Ga-Zn-O in the amorphous phase (Ga:Zn at. ratio 1:5), O atom (neighbours Ga at 1.86 Å (which has 4 O), Zn at 2.02 Å (4 O), Zn at 2.11 Å (4 O), Zn at 2.14 Å (4 O)), defect-free quenched configuration #6, spectral broadening 1 eV, measured ZnO peak used as the energy calibration standard
functional: r2SCAN with a full core hole
remark: not checked against measurements; a learned potential made the glass
peak cross-section of the O K-edge absorption (1st of 2 peaks): 1.38 Mb
peak cross-section of the O K-edge absorption (2nd of 2 peaks): 0.41 Mb

m-HfO2(-111) surface, adsorbate-free, reaction BCl3 → BCl2* + Cl* (dissociative adsorption), cell area 1.31 nm²
functional: transition-state theory on RPBE//r2SCAN+rVV10
remark: r2SCAN+rVV10 missed its lab check on barriers
log10 of the rate constant of crossing the barrier in s⁻¹ (from the adsorbed state, 100 °C): 11.6
log10 of the rate constant of crossing the barrier in s⁻¹ (from the adsorbed state, 200 °C): 11.9
log10 of the rate constant of crossing the barrier in s⁻¹ (from the adsorbed state, 300 °C): 12.1
log10 of the rate constant of crossing the barrier in s⁻¹ (from the adsorbed state, 400 °C): 12.2